Calculations on trigonal Pb2MgSe3 (P-3m1) with vdW-DF-C09 yield a ΔHf of -0.83 eV atom⁻¹. With r2SCAN+D3(BJ), we obtain for monoclinic C4S6 (P2_1/c) a ΔHf of 0.21 eV atom⁻¹. Calculations on tetragonal TaZr2Si2 (P4/mbm) with DFT (PBEsol) yield a ΔHf of -0.91 eV atom⁻¹. Calculations on rhombohedral HIrSSe (R3m) with DFT (PBEsol) yield a ΔHf of -0.30 eV atom⁻¹. Calculations on tetragonal In3Hf2La (P4/mmm) with optB88-vdW (remark: doubtful: it includes the strain energy of another functional's geometry) yield a ΔHf of -0.20 eV atom⁻¹. Calculations on tetragonal PdNiSc2 (P4/mmm) with DFT (PBEsol) yield a ΔHf of -0.70 eV atom⁻¹. Calculations on monoclinic Lu2YLa3Se3S3 (Cm) with PET-OMAD-S (machine-learned potential) yield a ΔHf of -1.88 eV atom⁻¹. With r2SCAN meta-GGA, we obtain for orthorhombic Bi2La3S (Immm) a ΔHf of -1.62 eV atom⁻¹.